PBEsol (partly with r2SCAN force constants) + T-matrix and Boltzmann transport run on cubic boron nitride, Mg-on-B substitution, -1 charge state, excluding phonon scattering by free carriers (remark: the same calculation in r2SCAN missed its lab check on dopants that give free carriers; the defect's scattering is probably a little low) finished: threshold defect concentration (lowering the lattice thermal conductivity at 300 K by 10%) = 3.8e+18 cm⁻³, threshold defect concentration (lowering the lattice thermal conductivity at 300 K by 50%) = 7.9e+19 cm⁻³
a collision-limit estimate on ωB97M-V//PBE0-D3(BJ) run on the gas-phase reaction [Al(NMe2)3]2 → 2 Al(NMe2)3 (remark: not checked against measurements) finished: log10 of an upper bound on the high-pressure rate constant in s⁻¹ (200 °C) = -2.2, log10 of an upper bound on the high-pressure rate constant in s⁻¹ (300 °C) = 1.7, log10 of an upper bound on the high-pressure rate constant in s⁻¹ (400 °C) = 4.3
rev-vdW-DF2 run on *SiF3CH3 → *SiF2CH3 + *F over Ir(111) finished: Si-F distance in the transition state (breaking bond) = 1.76 Å, magnitude of the transition state's imaginary frequency (rigid slab) = 113 cm-1, net Bader charge on the adsorbate in the transition state = -0.20 e, zero-point correction to the forward barrier = -0.03 eV
harmonic transition-state theory on RPBE//rev-vdW-DF2 run on *SiH2Br2 → *SiHBr2 + *H over Mo(110) (remark: it probably has a faster way to split; the saddle is mainly another motion than the bond's breaking; further bonds break past the saddle) finished: log10 of the forward rate constant in s⁻¹ (200 °C) = 11.2, log10 of the forward rate constant in s⁻¹ (300 °C) = 11.4, log10 of the forward rate constant in s⁻¹ (400 °C) = 11.7, log10 of the backward rate constant in s⁻¹ (300 °C, per site at unit coverages) = 11.2, log10 of the reaction probability per collision from the gas (300 °C) = 0.0